crystal  space group  theory  result
KIrS2  R3m  HSE06 hybrid DFT  calculated direct gap E_g,dir 2.440 eV
BiGaF6  No. 148  PET-MAD-S 1.6 (machine-learned potential)  lowest zone-center optical phonon frequency (negative if imaginary) 98.80 cm-1